| compound | space group | case | functional | remark | vacancy–solute binding energy, positive for attraction [eV] |
|---|---|---|---|---|---|
| NiAl | Pm-3m | Si migration by the vacancy mechanism, on Al's site, paired with a vacancy of Al | PBEsol on r²SCAN geometries | not checked against measurements | 0.10 |
| orthorhombic titanium silicide TiSi₂ | Fddd, no. 70 | tin diffusing by the vacancy mechanism, on Si's site, paired with a vacancy of Si, axes a < b < c | RPBE on r²SCAN geometries | not checked against measurements | 0.39 |
| orthorhombic nickel silicide NiSi | Pnma, no. 62 | silver diffusing by the vacancy mechanism, on Ni's site, paired with a vacancy of Ni, axes b < a < c | RPBE on r²SCAN geometries | not checked against measurements | 0.20 |
| hexagonal tungsten carbide WC | P6̄m2, no. 187 | silicon diffusing by the vacancy mechanism, on W's site, paired with a vacancy of W | RPBE on r²SCAN geometries | not checked against measurements | 0.86 |